Computed values

| Formula | Space group | Method | Remark | Mixing enthalpy with respect to P6/mmm CaPt3Al2 and P6/mmm CaAu3Al2 [meV atom⁻¹] |
|---|---|---|---|---|
| Ca2Pt3Au3Al4 | Cmmm, No. 65 | MS-PBEl | doubtful: the cell and its end members may not have kept one structure | 23.28 |